Simulation summary

According to DFT (PBE), Nb1 Se2 Te2 Zr1 (space group P2/m, monoclinic) has a theoretical band gap of 0.00 eV.

According to DFT (PBEsol), Ga2AlP3 (gallium aluminum phosphide) (space group I-4m2, tetragonal) (+2% biaxial strain in the (110) plane) has a volume of 20.6 Å³/atom.